compound; case; method; lowest zone-center optical phonon frequency (negative if imaginary) [cm-1]
rhombohedral GeSe; +2% biaxial strain in the (0001) plane, other dimensions held; PBEsol; 45.22